[HSE06 hybrid DFT] LuHO (P42/mmc): calculated band gap E_g = 3.92 eV
[r2SCAN meta-GGA] Y-Co compound Y13Co6 (Im-3): total magnetic moment per atom = 0.12 μ_B/atom
[DFT (PBE)] ScTi5Te2 (scandium titanium telluride) (P-4m2): average volume per atom = 18.3 Å³ per atom
[HSEsol] vacancy-ordered double perovskite K2PdCl6 (Fm-3m): calculated band gap E_g = 2.35 eV
[r2SCAN meta-GGA] MnFeCoSi (manganese iron cobalt silicide) (P42/mmc): average volume per atom = 10.8 Å³ per atom
[r²SCAN+D4] LaAu3S3 (P6322), no spin: average volume per atom = 22.8 Å³ per atom
[r²SCAN+rVV10] AgAuS (C2/c): volumetric mass density = 9.17 g/cm^3, cohesive energy per atom = 3.44 eV/atom [experiment: AgAuS (petrovskaite): density = 9.44 g/cm³ (X-ray density)]
[r2SCAN meta-GGA] dolomite-type MgCdC2O6: r2SCAN electronic dielectric constant = 2.92